Simulation summary

hexagonal TaCrAlC [P6_3mc] | DFT-r2SCAN | nearest neighbours (Cr–C): 2.00 Å | nearest neighbours (Ta–C): 2.18 Å | nearest neighbours (Cr–Al): 2.76 Å
tetragonal Y2ScAlN [P4/mmm] | DFT-r2SCAN | nearest neighbours (Sc–N): 2.22 Å | nearest neighbours (Y–N): 2.38 Å | nearest neighbours (Y–Al): 3.26 Å
orthorhombic NiAuIn2 [Imm2] | DFT-r2SCAN | nearest neighbours (Ni–In): 2.61 Å | nearest neighbours (Ni–Au): 2.74 Å
monoclinic C16H19BrN2O2 [P2_1] | r²SCAN+rVV10 | nearest neighbours (C–H): 1.08 Å | nearest neighbours (C–O): 1.23 Å | nearest neighbours (C–N): 1.34 Å | nearest neighbours (C–C): 1.39 Å | nearest neighbours (C–Br): 1.90 Å
orthorhombic BaSn4Te5 [Immm] | r²SCAN+rVV10 | nearest neighbours (Sn–Te): 3.13 Å | nearest neighbours (Ba–Te): 3.25 Å
triclinic AgMo6Se4S4 [P1] | DFT-r2SCAN | nearest neighbours (Mo–S): 2.41 Å | nearest neighbours (Mo–Se): 2.51 Å | nearest neighbours (Ag–Se): 2.59 Å
NbHBr6 [P-1] | r²SCAN+rVV10 | nearest neighbours (H–Br): 1.70 Å | nearest neighbours (Nb–Br): 2.48 Å
orthorhombic LiCrAsO [Pmma] | DFT-r2SCAN | nearest neighbours (Li–O): 1.85 Å | nearest neighbours (Cr–O): 1.92 Å | nearest neighbours (Cr–As): 2.54 Å
Na3CrN3 [Cmc21] | DFT-r2SCAN | nearest neighbours (Cr–N): 1.68 Å | nearest neighbours (Na–N): 2.38 Å
triclinic C10H4O2S4 [P-1] | r²SCAN+rVV10 | nearest neighbours (C–H): 1.08 Å | nearest neighbours (C–O): 1.23 Å | nearest neighbours (C–C): 1.37 Å | nearest neighbours (C–S): 1.75 Å | nearest neighbours (S–S): 2.04 Å
orthorhombic GaV2S4 [Imm2] | DFT-r2SCAN | nearest neighbours (V–S): 2.36 Å | nearest neighbours (Ga–S): 2.80 Å
orthorhombic Cs2CdZnSb2 [Ibam] | r²SCAN+rVV10 | nearest neighbours (Zn–Sb): 2.80 Å | nearest neighbours (Cd–Sb): 2.96 Å | nearest neighbours (Cs–Sb): 3.68 Å
orthorhombic AsS [P2_12_12_1] | r²SCAN+rVV10 | nearest neighbours (As–S): 2.23 Å
monoclinic Cs7Co4F15 [P2_1/c] | r²SCAN+U | nearest neighbours (Co–F): 1.98 Å | nearest neighbours (Cs–F): 2.92 Å
monoclinic CsLuGeSe3 [P2_1/m] | r²SCAN+rVV10 | nearest neighbours (Ge–Se): 2.44 Å | nearest neighbours (Lu–Se): 2.76 Å | nearest neighbours (Cs–Se): 3.58 Å
Ti12Ga3Sn [Pmmm] | DFT-r2SCAN | nearest neighbours (Ti–Ti): 2.48 Å | nearest neighbours (Ti–Ga): 2.80 Å | nearest neighbours (Ti–Sn): 2.88 Å